Formula & Symmetry & System & Theory & Result \\
\hline
CuCaSi$_{3}$ & I4mm & cell parameters taken from CaPtSi$_{3}$ & PBEsol & electronic DOS in a window of about ±0.2 eV centered on the Fermi energy 0.210 states/eV per atom; ħω_p (directional average) 5.582 eV; Drude ħω_p (ab-plane component) 6.572 eV; c-axis Drude plasma frequency 2.660 eV; direction-averaged ρλ 17.27 10⁻¹⁶ Ω m²; resistivity–mean free path product in the basal plane 12.94 10⁻¹⁶ Ω m² \\
AlMgY & P$\bar{6}$2m & - & OFR2 & electronic DOS in a window of about ±0.2 eV centered on the Fermi energy 0.565 states/eV per atom \\